DFT results

Formula  Symmetry  System  Functional  Remark  Result
ZrTaC2  P4/mmm  -  DFT-LDA  -  volume 11 Å³ per atom
NaCl-type LaSb  -  -  PET-OMAD-S (machine-learned potential)  -  elastic constant C11 127.1 GPa; elastic constant C12 24.66 GPa; elastic constant C44 -2.45 GPa
RbO₃Br  R3m  +1% isotropic strain within the (0001) plane  GW (G0W0@PBE)  -  calculated smallest direct gap 6.445 eV
SiGe  P6̄m2  -3.6% isotropic strain within the (101̄0) plane  rSCAN  -  energy relative to the unstrained cell 38.09 meV/atom; mean in-plane stress, positive in tension -8.148 GPa
AlB2-type NbB2  P6/mmm  -  DFT-LDA  -  density of states within about 0.2 eV of the Fermi level 0.335 states/eV per atom; mean Fermi velocity 8.282 10⁵ m/s
cubic ReO₃  Pm3̄m  -  AM05  doubtful  density of states within about 0.2 eV of the Fermi level 0.213 states/eV per atom
SrBa₃Te₄  Pm3̄m  -  PET-OMAD-S (machine-learned potential)  -  volume 41 Å³ per atom
Ba₂N  R3̄m  +3% isotropic strain within the (0001) plane  SevenNet-l3i5 (machine-learned potential)  without LO-TO splitting  top optical phonon 180 cm⁻¹